Within PBEsol, the Σ9 (110) twist grain boundary in bcc W (remark: the same calculation in r2SCAN missed its lab check) is found to have a grain boundary energy of 1.514 J/m².
the Σ7 (111) twist grain boundary in fcc Cu was studied in PBEsol (remark: the same calculation in r2SCAN missed its lab check), where its grain boundary energy equals 0.423 J/m².
the (43-73) twin in hcp Ru was studied in RPBE (remark: the same calculation in r2SCAN missed its lab check; a lower structure may exist; may depend on the cell's size), where its grain boundary energy equals 1.842 J/m².
Within PBEsol, the asymmetric 21.8° grain boundary (1 -5 3)/(1 -17 5) (Σ21) in fcc Al (remark: not checked against measurements; sensitive to the k-points) is found to have a grain boundary energy of 0.47 J/m².